{"compound": "adsorbed N2H4 on ε-TaN(10-11) (N termination)", "method": "rev-vdW-DF2", "d_min(N–Ta), adsorbate N to surface Ta [Å]": 2.32, "N–H bond length in the adsorbate [Å]": 1.03, "r(N–N) within the adsorbate [Å]": 1.46}